formula	symmetry	case	functional	calculated energy gap [eV]
Hg3S2Se(11-20) surface	No. 156	film thickness 6.3 Å	rMS-RPBEl	0.97